How well do first-principles methods describe Nb4AlC3 MAX phase?

Transverse speed of sound: calculated: DFT (r2SCAN) 4.7 km/s | experiment: 4270 m/s, or 4.27 km/s (413 MAX phase)
Lattice thermal conductivity at 300 K: calculated: DFT (r2SCAN) 51 W/(m K) | experiment: 13.5 W/(m K) (thermal conductivity, 298 K); 3.9 W/(m K) (thermal conductivity, 298 K, lattice part); 13 W/(m K) (thermal conductivity, 300 K)
Resistivity at 300 K: calculated: DFT (r2SCAN) 42 μΩ cm; phonons alone in r2SCAN, at 300 K 42.42 μΩ cm | experiment: 75 μΩ cm (300 K); 75.2 μΩ cm (Ti4AlN3 type, ceramic, 300 K, electrical conductivity)
Density: calculated: DFT-PBE 6.935 g/cm³; r2SCAN+rVV10 6.99 g/cm³; DFT (r2SCAN) 6.95 g/cm³; DFT-PBEsol 7.098 g/cm³ | experiment: 7 g/cm³ (413 MAX phase); 6.98 g/cm³; 7.09 g/cm³ (413 MAX phase, theoretical density from lattice parameters); 6.97 g/cm³ (ceramic)
Poisson's ratio: calculated: revTPSS 0.222; PBE0 0.218; DFT-PBEsol 0.224; B3LYP 0.221; HSEsol 0.22; SCAN 0.223; hybrid DFT (HSE06) 0.22; HSE06+D3 0.216; r2SCAN+D4 0.223; revPBE 0.22; DFT (r2SCAN) 0.22; vdW-DF-cx 0.224; DFT-PBE 0.222; DFT (LDA) 0.226 | experiment: 0.2 (413 MAX phase)